First-principles data

* orthorhombic SrMg2O3 in #71: r2SCAN volume 12 Å³ per atom
* NiTeO3 in Pnma: r2SCANh volume 12 Å³ per atom